Simulation summary

[r2SCAN meta-GGA] Y5Ni2In (I4/mcm): formation energy = -0.37 eV per atom
[r2SCAN meta-GGA] Na3H5Se4O16 (P-1): mean electron effective mass = 0.65 electron masses
[r2SCAN+rVV10 shifted to the HSE06 gap] C20H12Cl2N2 (P-1): onset of direct absorption at 1 per μm = 3.38 eV, computed onset above band gap = 0.11 eV, onset of direct absorption at 10 per μm = 3.45 eV, direct absorption at 589 nm = 0.00 per μm, efficiency of an ideal solar cell 0.5 μm thick by direct absorption = 1.7 %
[r2SCAN meta-GGA] CrTi4S8 (C2/m) (remark: metallic, and in good metals electrons carry most of the heat): bulk over shear modulus = 1.25, longitudinal sound speed = 5.94 km/s, transverse sound speed = 3.70 km/s, mean sound speed = 4.07 km/s, Debye temperature = 462 K, minimum lattice thermal conductivity = 1.1 W/(m K)
[r2SCAN meta-GGA] Y4PdPt3 (Pm): permittivity at 633 nm (ε1) = 0.99, permittivity at 633 nm (ε2) = 13
[r2SCAN+U] FeVO4·H2O (P-1): elastic constant (C11) = 115 GPa, elastic constant (C12) = 47.8 GPa, elastic constant (C13) = 8.7 GPa, elastic constant (C22) = 161 GPa, elastic constant (C23) = 46.4 GPa, elastic constant (C33) = 135 GPa
[r2SCAN meta-GGA] ScHfBi (I4/mmm): unscreened plasma energy of free electrons = 3.51 eV, least unscreened plasma energy over polarisations = 2.79 eV, lowest plasmon = 15.14 eV, sunlight absorbed by an opaque piece = 50 %, daylight through a 10 nm film = 39 %, width of hyperbolic range = 0.00 eV
[r2SCAN+U+rVV10] FeSeCl7 (P1): net magnetic moment = 0.00 μB per atom
[r2SCAN meta-GGA] Na2BeS2 (Ibam): electron density of states mass = 0.34 m_e, effective density of conduction states at 300 K = 4.9e+18 per cm³, distance to the next conduction band = 0.29 eV, hole mass = 2.6 m_e, hole density of states mass = 5.3 m_e, effective density of valence states at 300 K = 3.1e+20 per cm³
[r2SCAN meta-GGA] Cu7Ag (P4/mmm): states at the Fermi level = 0.29 per eV per atom
[r2SCAN+U] chromium(IV) fluoride (I4_1md): electrons per atom (filled shells, Cr 3d) = 3.7, band centre from the valence band top (filled shells, Cr 3d) = -3.34 eV, electrons per atom (filled shells, F 2p) = 5.5, band centre from the valence band top (filled shells, F 2p) = -3.27 eV
[r2SCAN+U shifted to the HSE06 gap] Cu2Ti3W(PO4)6 (P1): refractive index at long wavelengths = 1.96, electronic permittivity = 3.85, refractive index at 589 nm = 1.95, birefringence at long wavelengths = 0.076, birefringence at 589 nm = 0.227, onset of direct absorption at 1 per μm = 1.54 eV
[r2SCAN meta-GGA] La2Cu3InAl4 (P-4m2): states at the Fermi level per eV per atom of its element (La 5d) = 0.79, states at the Fermi level per eV per atom of its element (La 4f) = 0.066, states at the Fermi level per eV per atom of its element (Cu 3d) = 0.098, states at the Fermi level per eV per atom of its element (In 5s) = 0.018, states at the Fermi level per eV per atom of its element (In 5p) = 0.22, states at the Fermi level per eV per atom of its element (Al 3p) = 0.32
[r2SCAN meta-GGA] CuNb2Te4 (Pm): resistivity times mean free path along worst axis = 90.7 ×10⁻¹⁶ Ω m²
[r2SCAN meta-GGA] LaFe4Ge6 (I-42m): states at the Fermi level = 0.11 per eV per atom
[r2SCAN meta-GGA] Ru2HfSi (Fm-3m), ruthenium-99 Mössbauer spectra: isomer shift against Ru metal (Ru) = -0.47 mm/s, quadrupole coupling (Ru) = 0.00 mm/s